According to r2SCAN+U, Cr1 F4 In1 Rb1 (Cccm, #66) has a volume of 20.5 Å³ per atom.

At the r2SCAN level, Bi2 La1 Li1 Rb2 (P-4m2, #115) shows an energy of formation of -0.79 eV per atom.